DFT results

Calculations on a substitutional nitrogen impurity at the oxygen site (NO) in NaBa3TaO6 [R-3c, no. 167] with r²SCAN with HSE06 band edges yield a (0/−) thermodynamic transition level above the valence band edge of 2.16 eV and a (0/−) thermodynamic transition level below the conduction band edge of 2.76 eV.